Simulation summary

β-ZrF4(100) with one extra ZrF4 unit, reaction Zr(CH3)4* → Zr(CH3)4(g) at the added Zr atom (originally bonded to 6 F), 1.54 nm² cell | ωB97M-V//r2SCAN+rVV10 (remark: not checked against measurements) | energy to desorb the etch product 1.39 eV
fluorinated anatase TiO2(101) with an F coverage of 10.3 nm⁻², reaction Ti(hfac)* + 3 F* → Ti vacancy + TiF3(hfac)(g) at a top Ti atom (originally bonded to 4 O and 2 F), 1.16 nm² cell | ωB97M-V//r2SCAN+rVV10 (remark: not checked against measurements) | energy to desorb the etch product 3.55 eV
amorphous HfO2 with 6.7 F per nm², reaction HfCl* + 3 F* → Hf vacancy + HfF3Cl(g) at a top Hf atom (originally bonded to 5 F and 1 O), 1.19 nm² cell | ωB97M-V//r2SCAN+rVV10 (remark: not checked against measurements; one patch of a glass that a learned potential made; the surface is metastable, as it has a lower form) | energy to desorb the etch product 4.53 eV
LaF3 (0001), reaction La(HCOO)2* + F* → La vacancy + LaF(HCOO)2(g) at a top La atom (originally bonded to 9 F), 1.33 nm² cell | HSE06-D3(BJ)//r2SCAN+rVV10 (remark: not checked against measurements) | energy to desorb the etch product 5.87 eV
fivefold site of GaF3(01-12), reaction GaI* + 2 F* → Ga vacancy + GaF2I(g) at a top Ga atom (originally bonded to 5 F), 2.01 nm² cell | rev-vdW-DF2//r2SCAN+rVV10 (remark: not checked against measurements; a state may be metastable) | energy to desorb the etch product 3.50 eV
α-AlF3(01-12) + 1 AlF3, reaction Al(SCH3)* + 2 F* → AlF2(SCH3)(g) at the added Al atom (originally bonded to 5 F), 1.92 nm² cell | HSE06-D3(BJ)//r2SCAN+rVV10 (remark: not checked against measurements) | energy to desorb the etch product 3.38 eV
CoCl2 (10-14), reaction Co(PEt3)2* + 2 Cl* → Co vacancy + CoCl2(PEt3)2(g) at a top Co atom (originally bonded to 5 Cl), 1.49 nm² cell | RPBE//r2SCAN+rVV10 (remark: not checked against measurements; another spin state is close in energy; crowded by its periodic images) | energy to desorb the etch product -0.87 eV
fluorinated (10-10) facet of wurtzite-phase ZnO carrying 11.9 F per square nanometre, reaction Zn(NMe2)2* → Zn vacancy + Zn(NMe2)2(g) at a top Zn atom (originally bonded to 4 F and 1 O), 1.34 nm² cell | rev-vdW-DF2//r2SCAN+rVV10 (remark: not checked against measurements; the last uptake includes an O atom's return to its site; the surface is metastable, as it has a lower form) | energy to desorb the etch product 3.18 eV
NiCl2(10-14) carrying one additional NiCl2 formula unit, reaction Ni(CO)* + 2 Cl* → NiCl2(CO)(g) at the added Ni atom (originally bonded to 4 Cl), 1.44 nm² cell | HSE06-D3(BJ)//r2SCAN+rVV10 (remark: not checked against measurements; another spin state is close in energy) | energy to desorb the etch product 1.73 eV
amorphous HfF4, reaction HfI2* + 2 F* → Hf vacancy + HfF2I2(g) at a top Hf atom (originally bonded to 6 F), 1.39 nm² cell | RPBE//r2SCAN+rVV10 (remark: not checked against measurements; one site of one small amorphous model) | energy to desorb the etch product 0.08 eV
fluorinated α-Al2O3(0001), with 15.3 F per nm², reaction Al(acac)* + 2 F* → Al vacancy + AlF2(acac)(g) at a top Al atom (originally bonded to 3 O and 3 F), 1.37 nm² cell | HSE06-D3(BJ)//r2SCAN+rVV10 (remark: not checked against measurements) | energy to desorb the etch product 2.00 eV
Mo(110) with one atom added on the surface, reaction Mo(HCOO)2* → Mo(HCOO)2(g) at the added Mo atom (originally bonded to 4 Mo), 1.75 nm² cell | RPBE//r2SCAN+rVV10 (remark: not checked against measurements; a state may be metastable) | energy to desorb the etch product 4.17 eV
bare MgO(100), reaction Mg(CF3COO)2* + 2 H* (on O) → Mg vacancy holding 2 H + Mg(CF3COO)2(g) at a top Mg atom (originally bonded to 5 O), 1.41 nm² cell | ωB97M-V//r2SCAN+rVV10 (remark: not checked against measurements; a state may be metastable) | energy to desorb the etch product 3.72 eV
β-ZrF4(100) slab, reaction Zr(CH3)* + 3 F* → Zr vacancy + ZrF3(CH3)(g) at a top Zr atom (originally bonded to 6 F), 1.54 nm² cell | RPBE//r2SCAN+rVV10 (remark: not checked against measurements) | energy to desorb the etch product 0.47 eV
LaCl3 (10-10), reaction La(NH3)2* + 3 Cl* → La vacancy + LaCl3(NH3)2(g) at a top La atom (originally bonded to 8 Cl), 1.96 nm² cell | ωB97M-V//r2SCAN+rVV10 (remark: not checked against measurements; a state may be metastable) | energy to desorb the etch product 4.94 eV
SnF4 (001), reaction Sn(hfac)4* → Sn vacancy + Sn(hfac)4(g) at a top Sn atom (originally bonded to 6 F), 1.65 nm² cell | rev-vdW-DF2//r2SCAN+rVV10 (remark: not checked against measurements; a state may be metastable) | energy to desorb the etch product 0.92 eV
amorphous AlOF, reaction Al(PMe3)* + 3 F* → Al vacancy + AlF3(PMe3)(g) at a top Al atom (originally bonded to 4 F and 2 O), in a rebuilt form of the surface, 1.39 nm² cell | ωB97M-V//r2SCAN+rVV10 (remark: not checked against measurements; a state may be metastable; one site of one small amorphous model) | energy to desorb the etch product 4.80 eV
F-covered monoclinic ZrO2(-111), 18.0 F atoms/nm², reaction Zr(HCOO)4* → Zr vacancy + Zr(HCOO)4(g) at a top Zr atom (originally bonded to already come out onto the surface, 6.4 Å from its site, and has 6 F), in a rebuilt form of the surface, 1.33 nm² cell | RPBE//r2SCAN+rVV10 (remark: not checked against measurements; includes a rearrangement of the surface; the surface has many rebuilt forms, and lower ones may exist; the surface is metastable, as it has a lower form) | energy to desorb the etch product 0.42 eV
rutile-structured SnO2(110) after surface fluorination to 9.3 F/nm², reaction SnH3* + F* → Sn vacancy + SnH3F(g) at a top Sn atom (originally bonded to 5 O and 1 F), 1.29 nm² cell | RPBE//r2SCAN+rVV10 (remark: not checked against measurements; a state may be metastable; sensitive to the slab's thickness) | energy to desorb the etch product 0.46 eV
SrF2(111), reaction SrH2* → Sr vacancy + SrH2(g) at a top Sr atom (originally bonded to 7 F), 1.29 nm² cell | HSE06-D3(BJ)//r2SCAN+rVV10 (remark: not checked against measurements) | energy to desorb the etch product 6.35 eV
YF3 (010), reaction Y(hfac)3* → Y vacancy + Y(hfac)3(g) at a top Y atom (originally bonded to 8 F), 1.66 nm² cell | ωB97M-V//r2SCAN+rVV10 (remark: not checked against measurements; a state may be metastable; crowded by its periodic images) | energy to desorb the etch product 3.90 eV
MgCl2(10-14), reaction Mg(en)* + 2 Cl* → Mg vacancy + MgCl2(en)(g) (en = ethylenediamine) at a top Mg atom (originally bonded to 5 Cl), 1.56 nm² cell | rev-vdW-DF2//r2SCAN+rVV10 (remark: not checked against measurements) | energy to desorb the etch product 2.72 eV
amorphous HfOF2, reaction HfCl4* → Hf vacancy + HfCl4(g) at a top Hf atom (originally bonded to 6 F), 1.39 nm² cell | r2SCAN+rVV10 (remark: not checked against measurements; a state may be metastable; one site of one small amorphous model) | energy to desorb the etch product 2.40 eV
Ni(111) with one atom added on the surface, reaction Ni(hfac)2* → Ni(hfac)2(g) at the added Ni atom (originally bonded to 3 Ni), 1.30 nm² cell | RPBE//r2SCAN+rVV10 (remark: not checked against measurements; a structure isn't fully relaxed; another spin state is close in energy; crowded by its periodic images) | energy to desorb the etch product -2.10 eV
surface-fluorinated β-Ga2O3(010), 11.6 F nm⁻², reaction Ga(CH3)3* → Ga vacancy + Ga(CH3)3(g) at a top Ga atom (originally bonded to 3 F and 2 O), 1.37 nm² cell | HSE06-D3(BJ)//r2SCAN+rVV10 (remark: not checked against measurements; a state may be metastable; the surface is metastable, as it has a lower form) | energy to desorb the etch product 2.56 eV
clean In2O3(111) surface of the bixbyite phase, reaction InCl3(PMe3)2* + 3 H* (on O) → In vacancy holding 3 H + InCl3(PMe3)2(g) at a top In atom (originally bonded to 5 O), 1.78 nm² cell | ωB97M-V//r2SCAN+rVV10 (remark: not checked against measurements; a state may be metastable) | energy to desorb the etch product 2.83 eV
CaF2(111), reaction Ca(hfac)2* → Ca vacancy + Ca(hfac)2(g) at a top Ca atom (originally bonded to 7 F), 1.52 nm² cell | r2SCAN+rVV10 (remark: not checked against measurements) | energy to desorb the etch product 4.99 eV